Computed values

## TiLu₂O₅ (Cmcm)
DFT-r2SCAN results
electron DOS effective mass: 11 mₑ
conduction band effective density of states Nc at 300 K: 9.1e+20 cm⁻³
energy offset of the second conduction band from the first: 0.00 eV
effective mass of a hole (m*h): 1.8 mₑ
hole DOS effective mass: 2.7 mₑ
Nv at 300 K: 1.1e+20 cm⁻³

## UCrSe₃ (Pnma)
DFT-HSE06 results
calculated Eg^dir: 0.36 eV

## Ag₂PdLa (Cmcm)
DFT-r2SCAN results
modulus of elasticity in shear: 22.6 GPa
E: 62.4 GPa
Poisson ratio: 0.38
density: 8.87 g/cc
bulk modulus −V(∂P/∂V): 86.0 GPa
universal elastic anisotropy index: 1.1

## TcSnBr₆ (C2/m)
r2SCAN+rVV10 results
effective mass of electrons in the layer plane: 1.3 mₑ
electron DOS effective mass: 2.1 mₑ
conduction band effective density of states Nc at 300 K: 7.4e+19 cm⁻³
separation between the lowest conduction band and the next one of the same spin: 0.07 eV
effective mass of a hole (m*h): 0.49 mₑ
effective mass of holes within the layers: 0.33 mₑ